Calculated properties

Formula  Symmetry  Method  Shortest Al–neighbor distance in the first coordination shell [angstrom]  d_max from Al to its first coordination shell [angstrom]
Ga₄Al₂PAs₅  Cm, #8  DFT (PBEsol)  2.380  2.454
aluminium tantalate  C2/m, #12  DFT (PBE)  1.840  2.006
In₂Al₂S₅O  C2, #5  DFT (PBEsol)  2.046  2.046
indium aluminum oxide (InAl₃O₆)  Cm, #8  DFT (PBEsol)  1.754  2.058